crystal; symmetry; case; method; result
CaY2P; R-3m; -; MACE-MPA-0 (machine-learned potential); "single-crystal elastic constant C44 5.01 GPa; Hill-averaged Poisson ratio 0.349; aggregate compressional wave velocity VP 3.934 km s⁻¹; aggregate shear-wave velocity VS 1.893 km s⁻¹; Debye temperature from elastic wave velocities 201.1 K"
CaO2; Cmcm; -; HSEsol; calculated minimum vertical band gap 4.952 eV
Li2MgBr4; Cmmm; -; HSE06; lowest optical phonon frequency at Γ (imaginary shown as negative) 60.47 cm⁻¹
RuCoPbO6; P312; at 4 GPa; r2SCAN; lowest optical phonon frequency at Γ (imaginary shown as negative) 108.2 cm⁻¹
LuGaB2O6; R-3; -; TM; "orientationally averaged effective hole mass (harmonic average) 1.858 m₀; ΔH_mix relative to LuBO3 (R-3c) and GaBO3 (R-3c) -2.346 meV atom⁻¹"
LaCuSi; P6_3/mmc; -; r2SCAN; density of electronic states g(E) within roughly 0.2 eV on either side of the Fermi level 0.399 states/eV per atom
ordered Ga0.2Al0.8P; I-4; +0.8% equibiaxial strain in (001); PET-OMAD-S+D3(BJ) (machine-learned potential); average volume per atom 20 Å3/atom
LaCuAl3; Fmm2; -; HSE06; average volume per atom 20 Å3/atom
CaSn2Sb; P4/mmm; -; SOGGA; density of electronic states g(E) within roughly 0.2 eV on either side of the Fermi level 0.496 states/eV per atom
Nb3Ta4Mo; P4/mmm; -; PBEsol; formation energy per atom 0.0 eV/atom
Ga4AlPSb4; R3m; -; AM05; density of electronic states g(E) within roughly 0.2 eV on either side of the Fermi level 0.038 states/eV per atom
LiCuSc2S4; I-42m; on the lattice of LiCuSc2Se4; HSE12; calculated VBM–CBM gap 3.2 eV
Ba3Cr2S6; I4/mmm; -; optB88-vdW; magnetization M 0.5 μ_B/atom
GaAl3BP5; R3m; -; PBEsol; orientationally averaged effective hole mass (harmonic average) 0.315 m₀
ordered Rb0.8Na0.2H; R-3m; -; optB88-vdW; formation energy per atom -0.1 eV/atom
Al3GaSi2O10; Pnn2; -; PBEsol; bulk modulus K 145 GPa